Crystal	Case	Functional	Remark	Imaginary vibrational frequency of He in the fixed host (lowest of three modes) [cm⁻¹]	Vibrational frequency of He in the fixed host (middle of three modes) [cm⁻¹]	Vibrational frequency of He in the fixed host (highest of three modes) [cm⁻¹]
added helium atom in amorphous MoN	in one cell, at the highest saddle of the easiest endless path, with nearby atoms Mo 1.83, N 1.84, N 1.96, N 1.99, Mo 2.27 Å away	DFT-r2SCAN	a learned potential made the glass	477	840	1103